Calculated properties

Y2CN2O2 in #164, (11-20)-oriented surface, thickness t = 9.2 Å by r2SCAN meta-GGA → surface energy 1.11 J/m2
In4GaAs5 in #82, (100)-oriented surface, thickness t = 19.0 Å by HSE06 hybrid DFT (remark: doubtful: it includes the strain energy of another functional's geometry) → surface energy 0.85 J/m2
CaLa5 in #123, (110)-oriented surface, thickness t = 7.7 Å by HSE06 hybrid DFT (remark: doubtful: it includes the strain energy of another functional's geometry) → surface energy 0.69 J/m2
InAl4As4Sb in #160, (11-20)-oriented surface, thickness t = 4.1 Å by PET-OMAD-S+D3(BJ) (machine-learned potential) → surface energy 0.81 J/m2
SrRhGa3 in I4mm, (100) surface, 13.0 Å film by rev-vdW-DF2 (remark: doubtful: it includes the strain energy of another functional's geometry) → surface energy 1.02 J/m2
Pt3Cu in R-3m, (11-20) surface, 4.1 Å film by MEAM (force field) → surface energy 1.94 J/m2
YCo4Sn6 in I-42m, (001) surface, 4.6 Å film by HSE06 hybrid DFT (remark: doubtful: it includes the strain energy of another functional's geometry) → surface energy 1.30 J/m2
Ag3Zn3Al in P63/m, (0001) surface, 11.1 Å film by PET-OMat-S (machine-learned potential) → surface energy 0.65 J/m2
In5P3As2 in #166, (11-20)-oriented surface, thickness t = 5.8 Å by HSE06 hybrid DFT (remark: doubtful: it includes the strain energy of another functional's geometry) → surface energy 0.57 J/m2
USi3 in Pm-3m, (111) surface, 11.5 Å film by N12 (remark: doubtful: it includes the strain energy of another functional's geometry) → surface energy 1.93 J/m2
SrMg3Cu in #11, (110)-oriented surface, thickness t = 8.1 Å by r2SCAN+rVV10 → surface energy 0.79 J/m2
Ti5MoCu2 in #139, (100)-oriented surface, thickness t = 8.9 Å by r2SCAN meta-GGA → surface energy 2.03 J/m2